r2SCAN meta-GGA predicts that SrTa$_2$Ir$_2$ in I4/mmm has a film strain on (001) diamond for the best lattice match with symmetry preserved of 12.7 %, an area of the smallest commensurate cell on diamond(001) with at most 2% strain of 82 Å², a misfit strain ε on the diamond(001) substrate (optimal simple match with symmetry preserved) of 12.7 % and a film strain on (001) diamond in the best-matching simple epitaxial relationship of 12.7 %.
r2SCAN meta-GGA predicts that SrCd$_2$Ga$_2$ in I4/mmm has a film strain on (001) diamond for the best lattice match with symmetry preserved of 10.9 %, an area of the smallest commensurate cell on diamond(001) with at most 2% strain of 82 Å², a misfit strain ε on the diamond(001) substrate (optimal simple match with symmetry preserved) of 10.9 % and a film strain on (001) diamond in the best-matching simple epitaxial relationship of 10.9 %.